Calculated properties

With r²SCAN, we obtain for an additional molybdenum atom in the amorphous Y2O3 matrix (total cell charge +3, mean over cells of the lowest-energy site) (remark: this method missed its lab check; a learned potential made the glass) a dNN of Mo of 2.09 Å.

Calculations on Mo on Si's site at the Si core of the 90° Shockley partial in SiC (space group F-43m) (Burgers vector 1/6⟨112⟩, line along ⟨110⟩, glide plane (111), core structure: glide set, with the double-period reconstruction, one defect per 12.3 Å of line) with r²SCAN yield a dNN(Mo) at the dislocation core, q = +1 of 1.99 Å, a Löwdin Q(Mo), core site, charge state +1 of 1.10 e, a local magnetic moment of Mo at the dislocation core, charge state +1 (Hirshfeld partitioning) of 0.78 μ_B, a core-centre distance of the minimum-energy site, charge +1 of 1.9 Å and an excess Voronoi volume, in the undecorated dislocation core, of the lowest-energy site for defect charge +1 of 9.2 %.